Computed values

ordered MgS₀.₇₅Te₀.₂₅ (space group No. 160)
functional: PET-OMAD-S (machine-learned potential)
C44: 13.18 GPa
Poisson's ratio from the Hill-averaged bulk and shear moduli: 0.352
longitudinal wave velocity of the polycrystalline aggregate: 5.043 km/s
transverse acoustic velocity vT in polycrystalline form: 2.412 km/s
elastic-constant Debye temperature TD: 276.5 K

TlGa₂AlAs₄ (space group No. 121)
functional: BEEF-vdW
C44: 41.53 GPa
Poisson's ratio from the Hill-averaged bulk and shear moduli: 0.245
longitudinal wave velocity of the polycrystalline aggregate: 4.221 km/s
transverse acoustic velocity vT in polycrystalline form: 2.454 km/s
elastic-constant Debye temperature TD: 273.9 K

TiPtS4 (space group P-3m1)
functional: rVV10
C44: 16.51 GPa
Poisson's ratio from the Hill-averaged bulk and shear moduli: 0.241

CdIrF₆ (space group No. 148)
functional: SevenNet-l3i5 (machine-learned potential)
C44: 10.79 GPa
Poisson's ratio from the Hill-averaged bulk and shear moduli: 0.280
longitudinal wave velocity of the polycrystalline aggregate: 2.225 km/s
transverse acoustic velocity vT in polycrystalline form: 1.230 km/s
elastic-constant Debye temperature TD: 161.6 K

Ir₂PdGa₃ (space group No. 123)
functional: PET-OMat-S (machine-learned potential)
C44: 53.49 GPa
Poisson's ratio from the Hill-averaged bulk and shear moduli: 0.362
longitudinal wave velocity of the polycrystalline aggregate: 4.323 km/s
transverse acoustic velocity vT in polycrystalline form: 2.009 km/s
elastic-constant Debye temperature TD: 275.6 K

ZrCuIn (space group No. 216)
functional: DFT-PBEsol
C44: 54.52 GPa
Poisson's ratio from the Hill-averaged bulk and shear moduli: 0.272
longitudinal wave velocity of the polycrystalline aggregate: 4.991 km/s
transverse acoustic velocity vT in polycrystalline form: 2.794 km/s
elastic-constant Debye temperature TD: 344.5 K

Fe₂Zn₂Ge (space group No. 164)
functional: PET-OMat-S (machine-learned potential)
C44: 26.03 GPa
Poisson's ratio from the Hill-averaged bulk and shear moduli: 0.349
longitudinal wave velocity of the polycrystalline aggregate: 4.623 km/s
transverse acoustic velocity vT in polycrystalline form: 2.228 km/s
elastic-constant Debye temperature TD: 303.6 K

MgZr4Zn (space group P4/mmm)
functional: SevenNet-l3i5 (machine-learned potential)
C44: 43.43 GPa
Poisson's ratio from the Hill-averaged bulk and shear moduli: 0.358
longitudinal wave velocity of the polycrystalline aggregate: 4.348 km/s
transverse acoustic velocity vT in polycrystalline form: 2.042 km/s
elastic-constant Debye temperature TD: 245.0 K

Pb₄CdS₅ (space group No. 166)
functional: PET-MAD-S 1.6 (machine-learned potential)
C44: 32.84 GPa
Poisson's ratio from the Hill-averaged bulk and shear moduli: 0.331
longitudinal wave velocity of the polycrystalline aggregate: 3.535 km/s
transverse acoustic velocity vT in polycrystalline form: 1.778 km/s
elastic-constant Debye temperature TD: 202.1 K

ScPd₂Zn₃ (space group No. 99)
functional: MACE-MPA-0 (machine-learned potential)
C44: 41.50 GPa
Poisson's ratio from the Hill-averaged bulk and shear moduli: 0.370

MgAs₂ (space group No. 98)
functional: DFT-PBEsol
C44: 22.38 GPa
largest normal-mode wavenumber at the simulation cell's Brillouin-zone center: 300.7 cm^-1
Poisson's ratio from the Hill-averaged bulk and shear moduli: 0.325

PbSn₂Se₂Te (space group No. 156)
functional: PET-OMAD-S (machine-learned potential)
C44: 41.70 GPa
Poisson's ratio from the Hill-averaged bulk and shear moduli: 0.287
longitudinal wave velocity of the polycrystalline aggregate: 3.302 km/s
transverse acoustic velocity vT in polycrystalline form: 1.804 km/s
elastic-constant Debye temperature TD: 196.0 K

CaMgPd₆ (space group No. 123)
functional: PET-MAD-S 1.6 (machine-learned potential)
C44: 50.35 GPa
Poisson's ratio from the Hill-averaged bulk and shear moduli: 0.374
longitudinal wave velocity of the polycrystalline aggregate: 4.071 km/s
transverse acoustic velocity vT in polycrystalline form: 1.825 km/s
elastic-constant Debye temperature TD: 242.6 K

Ti₂MnIr₂CuGa₂ (space group No. 115)
functional: MACE-MPA-0 (machine-learned potential)
C44: 100.1 GPa
Poisson's ratio from the Hill-averaged bulk and shear moduli: 0.339
longitudinal wave velocity of the polycrystalline aggregate: 4.806 km/s
transverse acoustic velocity vT in polycrystalline form: 2.371 km/s
elastic-constant Debye temperature TD: 328.2 K

CaZn₂O₃ (space group No. 157)
functional: PET-OMAD-S (machine-learned potential)
C44: 28.16 GPa
Poisson's ratio from the Hill-averaged bulk and shear moduli: 0.389
longitudinal wave velocity of the polycrystalline aggregate: 5.775 km/s
transverse acoustic velocity vT in polycrystalline form: 2.462 km/s
elastic-constant Debye temperature TD: 348.8 K

TiNi2Si2 (space group I4/mmm)
functional: PET-OMat-S (machine-learned potential)
C44: 67.50 GPa
Poisson's ratio from the Hill-averaged bulk and shear moduli: 0.348
longitudinal wave velocity of the polycrystalline aggregate: 6.435 km/s
transverse acoustic velocity vT in polycrystalline form: 3.103 km/s
elastic-constant Debye temperature TD: 442.5 K